DFT results

Formula & Space group & Method & Result \\
\hline
Y$_{2}$Ni$_{2}$In & #65 & r2SCAN meta-GGA & volume 20 Å³/atom \\
InGaSnO5 & P2/m & strained cells' stresses (r2SCAN) & longitudinal modulus, as AMSET was given it 243 GPa \\